DFT results

Q: What does r²SCAN on r²SCAN+rVV10 geometries give for a surface Si atom (bonded to O and 2 Ge, and to C of the adsorbate; 1.3 Å below the adsorbate-free surface's top heavy atom) beside reacted C2H4 (inserted into a surface Ge-Si bond) on Si0.5Ge0.5(100), with OH on each dimer's Si and H on its Ge, on alternate sides of the row (coverage 0.82 per nm²) (remark: one random arrangement of the alloy; other products may be lower)?
A: The ground-state Bader charge of Si is 1.80 e and the Bader charge of Si with the core hole (hole charge included) is 0.95 e.

Q: What does r2SCAN give for TiSi2 in Cmcm (C49-type, axis setting a < c < b)?
A: The Bader charge of Si on the site with 2 Si and 6 Ti neighbors is -0.75 e, the Ti Bader charge in its TiSi_10 coordination unit is 1.21 e and the Bader charge of Si on the site with 4 Si and 4 Ti neighbors is -0.46 e.

Q: What does r²SCAN on r²SCAN+rVV10 geometries give for a surface Si atom (bonded to O and 2 C, and to F of the adsorbate; 1.4 Å below the adsorbate-free surface's top heavy atom) beside reacted SF4 (split into CH3F3S (with CH3 from the slab, with no bond to the surface) and F (on Si)) on α-cristobalite SiO2(101) slab terminated by 2.4 Me3SiO and 2.4 OH groups per nm² of surface (adsorption density 0.61 nm⁻²) (remark: one of several forms of this termination; other products may be lower)?
A: The ground-state Bader charge of Si is 3.01 e and the Bader charge of Si with the core hole (hole charge included) is 2.56 e.

Q: What does r²SCAN on r²SCAN+rVV10 geometries give for a surface Si atom (bonded to 4 Ni and Si, and to C of the adsorbate; 0.1 Å above the adsorbate-free surface's top heavy atom) beside intact adsorbed CF3 on clean NiSi(010) slab (Miller indices referred to the Pnma cell with b shortest) (adsorption density 0.89 nm⁻²) (remark: the thin slab distorts; the surface is metastable, as it has a lower form; at best metastable, as a reacted form is lower)?
A: The ground-state Bader charge of Si is 0.83 e and the Bader charge of Si with the core hole (hole charge included) is -0.03 e.

Task: estimate the r²SCAN on r²SCAN+rVV10 geometries result for a Si atom (in H3OSi; bonded to 2 H and O, and to 2 O of the surface) of the adsorbed product of the step O-SiH2(NHtBu)* + H2O → O-SiH2(OH)* + tBuNH2 (earlier: SiH2(NHtBu)2 binds at O-H and loses NHtBu as tBuNH2) on hydroxylated (-111) surface of monoclinic HfO2 with 2.3 terminal and 2.3 bridging OH groups per nm² (adsorption density 0.76 nm⁻²) (remark: the product may have lower forms).
Answer: ground-state Bader charge of Si 3.01 e, Bader charge of Si with the core hole (hole charge included) 2.70 e and increase in the adsorbate's Bader electron population with the core hole (an overestimate of the charge transfer) 0.49

Task: estimate the r²SCAN on r²SCAN+rVV10 geometries result for a surface Si atom (bonded to 4 N; 0.6 Å below the adsorbate-free surface's top heavy atom; one of 3 alike) beside intact adsorbed SiMe3(NMe2) on clean β-Si3N4(10-10) slab (adsorption density 0.76 nm⁻²) (remark: a bond of the surface opens).
Answer: ground-state Bader charge of Si 2.98 e, Bader charge of Si with the core hole (hole charge included) 2.78 e and max–min spread in initial-state Si 2p3/2 chemical shifts among like atoms 0.23 eV

Task: estimate the r²SCAN on r²SCAN+rVV10 geometries result for a surface Si atom (bonded to F and Si, and to F and Cl of the adsorbate; 0.7 Å below the adsorbate-free surface's top heavy atom) beside reacted ClF3 (split into Cl (on Si) and 3 × F (on Si)) on F-covered Si(100)-p(2×1) with all dimers doubly occupied (one F per dimer Si) (adsorption density 0.85 nm⁻²) (remark: other products may be lower).
Answer: ground-state Bader charge of Si 2.25 e and Bader charge of Si with the core hole (hole charge included) 1.95 e